First-principles data

| crystal | case | functional | average C-Mo bond length to the surface [angstrom] | mean Q_Bader of a molecule's largest adsorbed fragment [e] | supercell dipole moment change from the uninhibited surface, positive when the positive end points to the vacuum [e Å] |
|---|---|---|---|---|---|
| bare Mo(110) | inhibitor layer of iodoethane (bound by EtI → C2H5* + I*), 1.54 nm² cell, 0.7 molecules per nm² | r2SCAN+rVV10 | 2.43 | -0.53 | 0.46 |